Computed values

brownmillerite Ca2FeAlO5 by r²SCAN+U => mean voltage with Li down to 1.5 V 1.75 V, capacity for Li down to 1.5 V 331 mAh/g, change of volume with Li down to 1.5 V 19 %, share of the capacity that fully reducing Fe could supply 100 %